compound, case, theory, remark, result
scandium-doped wurtzite AlN (8.33% of cation sites), "(0001) layer biaxially strained by +2%, one quasi-random Al44Sc4N48 structure, one polar domain", r²SCAN+rVV10, not checked against measurements, elastic stiffness constant C11 347 GPa; elastic stiffness constant C12 119 GPa; elastic stiffness constant C13 114 GPa; elastic stiffness constant C33 274 GPa; elastic stiffness constant C44 125 GPa
gadolinium-doped wurtzite AlN (33.3% of cation sites), "(0001) layer biaxially strained by +2%, one quasi-random Al32Gd16N48 structure, one polar domain", PBEsol, not checked against measurements, elastic stiffness constant C11 222 GPa; elastic stiffness constant C12 112 GPa; elastic stiffness constant C13 110 GPa; elastic stiffness constant C33 201 GPa; elastic stiffness constant C44 76 GPa
wurtzite AlN with Ga on 8.33% of the cation sites, "stress-free, one quasi-random Al44Ga4N48 cell, single domain", PBEsol, not checked against measurements, elastic stiffness constant C11 375 GPa; elastic stiffness constant C12 135 GPa; elastic stiffness constant C13 105 GPa; elastic stiffness constant C33 360 GPa; elastic stiffness constant C44 109 GPa
polar orthorhombic (Pca21) ZrO2 with S on 6.25% of the anion sites, "stress-free, Zr32O60S4 cell, single domain, axis 1 the long one and 3 along the polarization as counted from fluorite", PBEsol, not checked against measurements, elastic stiffness constant C11 332 GPa; elastic stiffness constant C22 309 GPa; elastic stiffness constant C33 307 GPa; elastic stiffness constant C23 120 GPa; elastic stiffness constant C13 106 GPa; elastic stiffness constant C12 166 GPa
wurtzite GaN with Lu on 16.7% of the cation sites, "stress-free, one quasi-random Ga40Lu8N48 cell, single domain", PBEsol, not checked against measurements, elastic stiffness constant C11 287 GPa; elastic stiffness constant C12 128 GPa; elastic stiffness constant C13 110 GPa; elastic stiffness constant C33 280 GPa; elastic stiffness constant C44 76 GPa
indium-doped wurtzite Al0.75Sc0.25N (4.17% of cation sites), "stress-free, Al34Sc12In2N48 SQS supercell, one configuration, monodomain", r²SCAN, not checked against measurements, elastic stiffness constant C11 322 GPa; elastic stiffness constant C12 142 GPa; elastic stiffness constant C13 125 GPa; elastic stiffness constant C33 255 GPa; elastic stiffness constant C44 101 GPa
"(Mg, Zr)-codoped w-Al0.75Sc0.25N with Mg on 4.17% and Zr on 4.17% of cation sites", "stress-free, Al32Sc12Zr2Mg2N48 SQS supercell, one configuration, monodomain", LDA, not checked against measurements, elastic stiffness constant C11 308 GPa; elastic stiffness constant C12 154 GPa; elastic stiffness constant C13 138 GPa; elastic stiffness constant C33 202 GPa; elastic stiffness constant C44 98 GPa
polar Pca2₁ Hf0.5Zr0.5O2 containing Mg on 6.25% of cation sites together with compensating O-site vacancies on 3.12% of O sites, "single-domain (001) epitaxial film at 0% in-plane biaxial strain, single Hf15Zr15Mg2O62 SQS, 1 ∥ long axis, 3 ∥ polarization defined relative to the fluorite phase", LDA, not checked against measurements, elastic stiffness constant C11 353 GPa; elastic stiffness constant C22 390 GPa; elastic stiffness constant C33 394 GPa; elastic stiffness constant C23 138 GPa; elastic stiffness constant C13 118 GPa; elastic stiffness constant C12 152 GPa
wurtzite GaN:Hf with 6.25% cation-site substitution and 2.08% of cation sites vacant for charge compensation, "stress-free, Ga44Hf3N48 SQS supercell, one configuration, monodomain", r²SCAN, not checked against measurements, elastic stiffness constant C11 328 GPa; elastic stiffness constant C12 130 GPa; elastic stiffness constant C13 97 GPa; elastic stiffness constant C33 348 GPa; elastic stiffness constant C44 89 GPa
gallium-doped wurtzite Al0.67Sc0.33N (25% of cation sites), "stress-free, Al20Sc16Ga12N48 SQS supercell, one configuration, monodomain", r²SCAN+rVV10, not checked against measurements, elastic stiffness constant C11 303 GPa; elastic stiffness constant C12 148 GPa; elastic stiffness constant C13 131 GPa; elastic stiffness constant C33 221 GPa; elastic stiffness constant C44 92 GPa
wurtzite GaN in which Be replaces 18.8% of the cations and 6.25% of the N sites are left vacant for charge compensation, "stress-free, Ga39Be9N45 SQS supercell, one configuration, monodomain", r²SCAN, not checked against measurements, elastic stiffness constant C11 313 GPa; elastic stiffness constant C12 118 GPa; elastic stiffness constant C13 89 GPa; elastic stiffness constant C33 347 GPa; elastic stiffness constant C44 84 GPa
boron-doped wurtzite AlN (4.17% of cation sites), "(0001) layer biaxially strained by -3%, one quasi-random Al46B2N48 structure, one polar domain", PBEsol, not checked against measurements, elastic stiffness constant C11 443 GPa; elastic stiffness constant C12 184 GPa; elastic stiffness constant C13 114 GPa; elastic stiffness constant C33 448 GPa; elastic stiffness constant C44 100 GPa
wurtzite GaN with La on 8.33% of the cation sites, "stress-free, one quasi-random Ga44La4N48 cell, single domain", LDA, not checked against measurements, elastic stiffness constant C11 306 GPa; elastic stiffness constant C12 134 GPa; elastic stiffness constant C13 108 GPa; elastic stiffness constant C33 339 GPa; elastic stiffness constant C44 79 GPa
polar orthorhombic ZrO2 (space group 29) with a cation-site Sn fraction of 25%, "zero stress, single Zr24Sn8O64 SQS, single domain, axis 1 ∥ long axis, axis 3 ∥ P (fluorite reference)", r²SCAN, not checked against measurements, elastic stiffness constant C11 107 GPa; elastic stiffness constant C22 340 GPa; elastic stiffness constant C33 317 GPa; elastic stiffness constant C23 105 GPa; elastic stiffness constant C13 -10 GPa; elastic stiffness constant C12 53 GPa
polar Pca2₁ Hf0.5Zr0.5O2 containing Zn on 3.12% of cation sites together with compensating O-site vacancies on 1.56% of O sites, "single-domain (111) epitaxial film at -2% in-plane biaxial strain, single Zr16Hf15ZnO63 SQS, 1 ∥ long axis, 3 ∥ polarization defined relative to the fluorite phase", PBEsol, not checked against measurements, elastic stiffness constant C11 396 GPa; elastic stiffness constant C22 383 GPa; elastic stiffness constant C33 372 GPa; elastic stiffness constant C23 133 GPa; elastic stiffness constant C13 132 GPa; elastic stiffness constant C12 165 GPa
lanthanum-doped wurtzite Al0.75Sc0.25N (16.7% of cation sites), "(0001) layer biaxially strained by 0%, one quasi-random Al28Sc12La8N48 structure, one polar domain", LDA, not checked against measurements, elastic stiffness constant C11 218 GPa; elastic stiffness constant C12 135 GPa; elastic stiffness constant C13 121 GPa; elastic stiffness constant C33 202 GPa; elastic stiffness constant C44 62 GPa